Within RPBE, Ta diffusion along the Σ7 (321)[-111] symmetric tilt grain boundary in fcc Rh (remark: the same calculation in r2SCAN missed its lab check) is found to have a migration energy of the Ta–vacancy pair on Rh sites along [-111] of 0.88 eV and a migration energy of the Ta–vacancy pair on Rh sites along [1-45] of 0.99 eV.